Simulation summary

Formula; Symmetry; Theory; Lowest zone-center optical phonon frequency (negative if imaginary) [cm^-1]
rhombohedral Ta7V6; R-3m, #166; DFT (PBEsol); 65.35